Calculated properties

Q: What does PBEsol ΔSCF on r2SCAN geometries give for Mg_Si–O_N in beta-Si3N4 (charge -1, on the N site with 3 Si at 1.73 Å, atom: Mg with 3 N at 1.93 Å and 1 O at 1.98 Å, part of the defect) (remark: such values missed their lab check, which had only other elements; the frozen core may make Mg's shifts 10 to 20% too large)?
A: The core-level Mg 2p binding-energy shift (relative to Mg on Si's site at charge -2) is 1.22 eV.

Task: estimate the PBE0-D3(BJ)//ωB97X-D3(BJ) result for the AsOI + I⁺ + 2e⁻ channel in the electron ionization of gas-phase AsOI2 (remark: not checked against measurements).
Answer: thermochemical threshold energy at 0 K 11.01 eV

Q: What does PBEsol ΔSCF on r2SCAN+rVV10 geometries give for a surface Hf atom (bonded to 5 O, and to F of the adsorbate; 1.3 Å below the adsorbate-free surface's top heavy atom) beside reacted F2 (split into 2 × F (on Hf)) on amorphous HfO2 bearing 6.7 OH groups per square nanometer (coverage 0.84 × 10¹⁴ cm⁻²) (remark: its lab check passed, but had no case like this; one small patch, and a learned potential made the glass; other products may be lower; less sure for a transition metal in a compound)?
A: The core-level Hf 4f7/2 binding-energy shift (relative to the substrate's own line) is 0.81 eV.

Q: What does r2SCAN+rVV10 give for Me2NH/Ru(0001) (clean surface) (not dissociated, surface concentration 0.99E14 cm-2)?
A: The net Bader charge on the adsorbate is 0.10 e and the work function change on adsorption is -1.09 eV.

Q: What does detailed balance with unit sticking on rev-vdW-DF2 give for HCHO on Si-terminated TaSi2(10-12) (remark: this method missed its lab check on binding energies; the surface itself rearranges)?
A: The log10 of the desorption rate constant in s⁻¹ (200 °C) is -2.4, the log10 of the desorption rate constant in s⁻¹ (300 °C) is 1.0 and the log10 of the desorption rate constant in s⁻¹ (400 °C) is 3.4.

Q: What does B2GP-PLYP-D3(BJ)//ωB97X-D3(BJ) give for the gas-phase dissociation GeCl2(PH3) → GeCl2 + PH3 (remark: not checked against measurements)?
A: The bond dissociation energy at 0 K is 0.44 eV.

Q: What does scalar-relativistic r2SCAN give for a pair of neutral He and Co atoms in vacuum (lowest electronic state found, interaction energy divided by the bare nuclear Coulomb repulsion) (remark: not checked against measurements; r2SCAN's free Co atom has a configuration that isn't the lowest in CCSD(T))?
A: The screening function (0.45 Å apart) is 0.0941, the screening function (0.5 Å apart) is 0.0765, the screening function (0.6 Å apart) is 0.0520, the screening function (0.7 Å apart) is 0.0357, the screening function (0.8 Å apart) is 0.0242 and the screening function (0.9 Å apart) is 0.0161.

Task: estimate the rev-vdW-DF2//r2SCAN+rVV10 result for AlEt3 adsorbed on bare Si0.5Ge0.5(100), with buckled dimers (p(2×2)) (coverage 0.82 per nm², intact) (remark: the same calculation in r2SCAN+rVV10 missed its lab check; one random arrangement of the alloy; counts from the monomer, though the vapour can be largely dimers; at best metastable, as a reacted form is lower in r2SCAN+rVV10).
Answer: adsorption energy (negative if bound) -1.17 eV

Q: What does harmonic transition-state theory on rev-vdW-DF2 give for the ligand-loss step on N/Ti-terminated TiN(100) (Ti(CH3CH(CH3)OH)(NH)* → Ti(NH)* + CH3CH(CH3)OH*) (remark: this method missed its lab check on barriers)?
A: The log10 of the forward rate constant in s⁻¹ (200 °C) is 3.4, the log10 of the forward rate constant in s⁻¹ (300 °C) is 5.2, the log10 of the forward rate constant in s⁻¹ (400 °C) is 6.4 and the log10 of the backward rate constant in s⁻¹ (300 °C, per site at unit coverages) is 10.8.

Q: What does r2SCAN with a full core hole give for an O atom (neighbours In at 2.02 Å (which has 5 O), In at 2.14 Å (6 O), In at 2.14 Å (6 O)) in a-In–Ga–Zn–O with cation ratio In:Ga:Zn = 2:1:1 (defect-free, melt-quenched sample 2, broadened by 1 eV, energy scale aligned to the experimental peak of ZnO) (remark: not checked against measurements; a learned potential made the glass)?
A: The peak cross-section of the O K-edge absorption (1st of 5 peaks) is 0.86 Mb, the peak cross-section of the O K-edge absorption (2nd of 5 peaks) is 0.70 Mb, the peak cross-section of the O K-edge absorption (3rd of 5 peaks) is 0.75 Mb, the peak cross-section of the O K-edge absorption (4th of 5 peaks) is 0.40 Mb and the peak cross-section of the O K-edge absorption (5th of 5 peaks) is 0.37 Mb.

Q: What does HSE06 on r2SCAN geometries give for an O atom (neighbours Ga at 1.84 Å (which has 3 O), Zn at 1.92 Å (4 O), In at 2.08 Å (5 O); 2.85 Å from the defect) at an O vacancy (charge +1; the missing O was bonded to 2 In and 1 Ga; nearest metals In at 1.8 Å, Ga at 2.0 Å, Zn at 3.0 Å, In at 3.1 Å and Ga at 3.4 Å) in amorphous InGaZnO4 of low density (4.75 g/cm³) (remark: a learned potential made the glass; this form is never the stable one in HSE06)?
A: The net s spin on the atom (in its PAW sphere) is 0.004 electrons and the net p spin on the atom (in its PAW sphere) is 0.055 electrons.

Task: estimate the CCSD(T)//ωB97X-D3(BJ) result for the gas-phase dissociative ionization e⁻ + MnMe2 → MnMe⁺ + CH3 + 2 e⁻ (remark: not checked against measurements).
Answer: thermochemical threshold energy at 0 K 9.42 eV

Task: estimate the transition-state theory on rev-vdW-DF2//r2SCAN+rVV10 result for the reaction O-H* + Ru(EtCp)2 → O-Ru(EtCp)* + EtCpH (Ru(EtCp)2 = bis(ethylcyclopentadienyl)ruthenium) at a full inhibitor layer of butanal (bound by butanal + H* → C4H9O*; 3.0 per nm²) on hydroxylated monoclinic ZrO2(-111), with 4.5 bridging OH per nm² (1.33 nm² cell, gas at 10 Pa) (remark: not checked against measurements; from a constrained structure, not a true saddle; the final products' energy is unknown; with estimated vibrations).
Answer: log10 of the net rate per site in s⁻¹, ignoring competing reactions (150 °C) -40.1, log10 of the net rate per site in s⁻¹, ignoring competing reactions (250 °C) -32.8 and log10 of the net rate per site in s⁻¹, ignoring competing reactions (350 °C) -27.8

Q: What does r2SCAN meta-GGA give for GaN in P63mc (wurtzite structure, in shear on (11-20) along [0001], other stresses relaxed) (remark: not checked against measurements; approximate; only a few wavevectors were tested)?
A: The true stress at the first instability (an elastic one) is 27.2 GPa and the engineering shear strain at the first instability is 31.7 %.

Q: What does ωB97M-V//ωB97X-D3(BJ) give for gaseous Mo(N2) (name: (dinitrogen)molybdenum)?
A: The vertical ionization energy is 6.85 eV.

Task: estimate the r2SCAN + T-matrix and Boltzmann transport result for P on C's site in 3C-SiC in F-43m (charge +1, no free-carrier scattering, 1e20 defects/cm³) (remark: this method missed its lab check on dopants that give free carriers; the defect's scattering is probably a little low).
Answer: mean phonon-defect scattering rate (2 THz) 0.057 ns⁻¹, mean phonon-defect scattering rate (3 THz) 0.34 ns⁻¹, mean phonon-defect scattering rate (4 THz) 1.4 ns⁻¹, mean phonon-defect scattering rate (6 THz) 19 ns⁻¹, mean phonon-defect scattering rate (8 THz) 140 ns⁻¹ and mean phonon-defect scattering rate (12 THz) 60 ns⁻¹

Task: estimate the HSE06-D3(BJ)//r2SCAN+rVV10 result for the reaction Si-H* + Si2Cl6 → Si-Cl* + SiH(SiCl3)Cl2 on Si(100)-(2×1), with one H on each dimer atom (1.18 nm² cell) (remark: r2SCAN+rVV10 missed its lab check on barriers).
Answer: activation barrier (from the adsorbed state) 1.49 eV and transition-state energy (relative to the separated reactants) 0.80 eV

Task: estimate the scalar-relativistic r2SCAN result for an isolated pair of neutral C and Lu atoms (lowest electronic state found, positive if the Lu end is positive).
Answer: dipole moment (0.5 Å apart) 0.22 D, dipole moment (0.6 Å apart) 0.79 D, dipole moment (0.7 Å apart) -1.08 D, dipole moment (0.8 Å apart) -0.48 D, dipole moment (0.9 Å apart) 0.23 D and dipole moment (1 Å apart) 1.08 D

Q: What does r2SCAN meta-GGA give for a Mg_Zn center in zincite (ZnO) (charge 0, C3v symmetry, local vibrational mode: the highest of 2, 2-fold degenerate, in a phonon gap) (remark: its lab check passed, but had no case like this)?
A: The isotope shift of the harmonic wavenumber (²⁶Mg in place of ²⁴Mg at the defect's Mg) is -4.8 cm-1.

Q: What does r2SCAN-D4/SMD//B3LYP-D4 give for Si-Ge bond breaking by HF2⁻(aq) in SiGe modeled as a Si(GeH3)(OH)2-GeH3 cluster (no further explicit waters, etchant at 1 mol/L, associative path) (remark: this method missed its lab check; with so few waters the separated reactants lie too high, so the etchant seems too reactive)?
A: The Gibbs energy of the reactant complex relative to the separated reactants (25 °C) is -11.4 kJ/mol, the Gibbs energy of the first transition state relative to the separated reactants (Si-F forms, 25 °C) is 31.7 kJ/mol, the Gibbs energy of the first intermediate relative to the separated reactants (adduct, 25 °C) is 9.9 kJ/mol, the Gibbs energy of the second transition state relative to the separated reactants (Si-Ge breaks, 25 °C) is 15.8 kJ/mol, the Gibbs energy of the second intermediate relative to the separated reactants (with the bond broken and a new group on the center, 25 °C) is -0.1 kJ/mol and the Gibbs energy of the third transition state relative to the separated reactants (2 H transfers, 25 °C) is -7.3 kJ/mol.

Q: What does r2SCAN+rVV10 give for the reaction OH(surface) + 1/2 Cl2(g) → Cl(surface) + 1/2 O2(g) + 1/2 H2(g) on hydroxylated bixbyite Y2O3 (111) slab, 3.1 bridging OH per nm², 0.5 OH per nm² replaced by Cl (1.94 nm^2 surface supercell) (remark: not checked against measurements)?
A: The mean reaction energy (from zero up to this coverage) is 0.42 eV.

Task: estimate the HSE06 on r2SCAN geometries result for an In atom (bonded to 5 O; 3.28 Å from the defect) at interstitial H (charge +1; as a hydroxyl; nearest metals Ga at 2.4 Å, Ga at 2.6 Å, In at 2.8 Å, Zn at 3.1 Å and In at 3.3 Å) in a-In–Ga–Zn–O with cation ratio In:Ga:Zn = 1:1:2 (remark: such values missed their lab check, which had only other elements; a learned potential made the glass).
Answer: quadrupole coupling C_Q of ¹¹⁵In -133 MHz

Q: What does r2SCAN+rVV10//rev-vdW-DF2 give for the reaction CH3N* → CH2N* + H* on Ir(111) (remark: not checked against measurements)?
A: The reaction energy (each species adsorbed separately) is 0.03 eV.

Task: estimate the rev-vdW-DF2 result for the reaction (MeCp)* → cyclo[C(CH2)CHCHCHCH]* + H* on Al/Sc-terminated Al3Sc(111) (remark: not checked against measurements).
Answer: reaction energy (each species adsorbed separately) 0.07 eV

Q: What does r2SCAN-D4//PBE0-D3(BJ) give for the gas-phase reaction Hf(tBu)(OMe)3 → Hf(OMe)3 + tBu (remark: not checked against measurements)?
A: The bond dissociation enthalpy at 298 K is 242.4 kJ/mol.

Task: estimate the HSE06 hybrid DFT result for a Si dangling bond (backed by three Si, a centre of the Pb family) near the interface of SiO2 layer on Si(111) (d_int = 1.1 Å (in Si, from interface #1)) (remark: one site in one model; this method failed its lab check).
Answer: effective correlation energy U (charge 0) 0.92 eV

Q: What does HSE06-D3//r2SCAN+rVV10 give for F2 adsorbed on α-cristobalite SiO2(101) with 4.9 Si-CH3 per nm² (coverage 0.61 per nm², intact) (remark: not checked against measurements; at best metastable, as a reacted form is lower in r2SCAN+rVV10)?
A: The adsorption energy (negative if bound) is -0.04 eV.

Task: estimate the LAK on r2SCAN geometries result for an O atom (bonded to 2 In and 2 Zn; 2.87 Å from the defect) at interstitial H (charge -1; as a hydroxyl; nearest metals Zn at 2.6 Å, In at 2.7 Å, In at 2.8 Å, Zn at 2.9 Å and Zn at 2.9 Å) in amorphous oxide of In and Zn in the atomic ratio 1:3 (remark: such values missed their lab check; a learned potential made the glass; it may ionize in a larger cell; metals trap two of the electrons, and in HSE06 such forms are almost never as stable as charge +1; the sign means little, as η is near 1).
Answer: quadrupole coupling C_Q of ¹⁷O 1.86 MHz

Q: What does r2SCAN+rVV10 give for a bilayer of WSSe (Se-W-S from the bottom) on WSe2 with its upper layer shifted 5/6 of the cell's long diagonal from AbA AbA stacking (sites lettered from the bottom, anions in capitals, strained to a common lattice, AbA BcB is at 1/3) (remark: not checked against measurements)?
A: The energy relative to AbA BcB stacking is 40.67 meV per unit cell, the interlayer spacing between the facing atomic planes is 3.636 Å and the electrostatic potential step (vacuum above minus below) is -692.3 mV.

Task: estimate the r2SCAN meta-GGA result for LaNiSn in Pnma (r2SCAN structure, axes b < c < a).
Answer: product ρλ of resistivity and mean free path (constant mean free path, along a) 18.7 ×10⁻¹⁶ Ω m², product ρλ of resistivity and mean free path (constant mean free path, along b) 21.4 ×10⁻¹⁶ Ω m², product ρλ of resistivity and mean free path (constant mean free path, along c) 30.9 ×10⁻¹⁶ Ω m² and product ρλ of resistivity and mean free path (constant mean free path, from the conductivity's mean over directions) 22.6 ×10⁻¹⁶ Ω m²

Task: estimate the harmonic transition-state theory on optB88-vdW//rev-vdW-DF2 result for the surface reaction cyclo[C(CCH3)CCHCHCH](ads) → cyclo[C(CCH2)CCHCHCH](ads) + H(ads) on NiAl(110) with mixed Al/Ni termination (remark: the same calculation in rev-vdW-DF2 missed its lab check on barriers).
Answer: log10 of the forward rate constant in s⁻¹ (200 °C) 6.5, log10 of the forward rate constant in s⁻¹ (300 °C) 7.6, log10 of the forward rate constant in s⁻¹ (400 °C) 8.4 and log10 of the backward rate constant in s⁻¹ (300 °C, per site at unit coverages) 7.9

Task: estimate the r2SCAN meta-GGA result for a Ga atom (neighbours O at 1.85, 1.94, 2.05 and 2.10 Å; H at 1.59 Å; nearest metal Zn at 3.14 Å; 1.59 Å from the defect) at interstitial H (charge -1; as H on metal; nearest metals Ga at 1.6 Å, Ga at 2.4 Å, Zn at 2.4 Å, Zn at 2.9 Å and In at 3.2 Å) in a-In–Ga–Zn–O with cation ratio In:Ga:Zn = 5:1:6 (remark: not checked against measurements; a learned potential made the glass; usually not the lowest form at this charge; without the cell's charged background, about 0.2 eV higher per unit of positive charge; with the core hole its sign may differ).
Answer: initial-state Ga 1s binding-energy shift (relative to its element's mean in the defect-free film) -0.18 eV and initial-state Ga 1s binding-energy shift (relative to the same atom without the defect) -0.29 eV